First-principles data

Task: estimate the rev-vdW-DF2 result for solid Cd(diglyme)(hfac)2 (molecular crystal, space group P-1, 4 formula units per primitive cell) (remark: this method missed its lab check on differences between like compounds; this functional's sublimation energies depend on the pseudopotentials).
Answer: static sublimation energy without vibrational contributions 138.1 kJ/mol, solid-to-gas enthalpy change at 298 K 132.0 kJ/mol, static sublimation energy without molecular relaxation 148.2 kJ/mol and negative of the intramolecular strain energy in the crystal -10.0 kJ/mol

Task: estimate the hybrid DFT (HSE06) result for copper at the yttrium position in C-type Y$_{2}$O$_{3}$ (charge -1, spin 1/2, on the Y site with 6 O at a mean 2.28 Å, about C1 symmetry, nucleus: O with 1 Cu at 2.05 Å and 3 Y at 2.24 to 2.33 Å, 2.05 Å from the atom with the most spin).
Answer: isotropic hyperfine parameter a for ¹⁷O -19.3 MHz, ¹⁷O dipolar hyperfine coupling T (A∥ = a$_{iso}$ + 2T) -7.77 MHz, ¹⁷O quadrupolar coupling constant C$_{Q}$ -3.25 MHz, electric field gradient asymmetry parameter 0.04, integrated spin magnetization in the atom's Voronoi volume 0.041 electrons and s-projected spin magnetization within the atom's PAW sphere 0.003 electrons